DFT results

| Crystal | Space group | Method | Remark | Result |
|---|---|---|---|---|
| CuScHfSe4 | Imma, No. 74 | r²SCAN with spin–orbit coupling | The undoped crystal's own electrons and holes change the coefficient by 10 μV/K or more up to 10¹⁹ per cm³ at 300 K, up to 10²⁰ at 600 K and up to 10²⁰ at 900 K, and the second set's often at heavier doping and lower temperature too. Those values, of which some even have their sign reversed, hang on the gap, and on giving electrons and holes the same relaxation time. r2SCAN usually makes a gap too narrow. HSE06 gives these bands a gap of 0.47 eV | undoped Seebeck coefficient (300 K) -18 μV/K; undoped Seebeck coefficient (600 K) -5 μV/K; undoped Seebeck coefficient (900 K) 0 μV/K |
| ThSe2 | Pnma, No. 62 | r²SCAN with spin–orbit coupling | The undoped crystal's own electrons and holes change the coefficient by 10 μV/K or more up to 10¹⁸ per cm³ at 900 K, and the second set's often at heavier doping and lower temperature too. Those values hang on the gap, and on giving electrons and holes the same relaxation time. r2SCAN usually makes a gap too narrow. HSE06 gives these bands a gap of 1.03 eV | undoped Seebeck coefficient (600 K) 64 μV/K; undoped Seebeck coefficient (900 K) 45 μV/K |